Computed values

Within transition-state theory on HSE06-D3(BJ)//r2SCAN+rVV10, the reaction O-Zr(NEtMe)3* → O-Zr(NEtMe)(NMeCHMe)* + HNEtMe (hydrogen transfer between ligands; following O-H* + Zr(NEtMe)4 → O-Zr(NEtMe)3* + HNEtMe; the grafted Zr is bonded to one O and one OH of the surface) on α-cristobalite SiO2(101) with 4.9 single silanols per nm² (1.63 nm² cell) (remark: not checked against measurements; the products lie above the transition state) is found to have a log10 of the barrier-crossing rate constant (k in s⁻¹) at 100 °C of -3.5, a log10 of the barrier-crossing rate constant (k in s⁻¹) at 200 °C of 0.0, a log10 of the barrier-crossing rate constant (k in s⁻¹) at 300 °C of 2.3 and a log10 of the barrier-crossing rate constant (k in s⁻¹) at 400 °C of 3.9.